{"compound": "an O vacancy in amorphous InGaZnO4 of low density (4.75 g/cm³)", "system": "168-atom sample no. 6", "method": "HISS", "remark": "a learned potential made the glass; not checked against measurements", "transition level below conduction band (+2/0, between each charge's most stable site) [eV]": 0.30}